According to r²SCAN+rVV10, B2H6(ads) on clean Ni(111) (molecular adsorption, coverage 1.20 nm⁻²) (remark: at best metastable, as a reacted form is lower in r2SCAN+rVV10) has a minimum B-Ni distance between adsorbate B and surface Ni of 2.06 Å, a minimum H-Ni distance between adsorbate H and surface Ni of 1.57 Å and a largest change in B-H bond length on adsorption of 0.149 Å.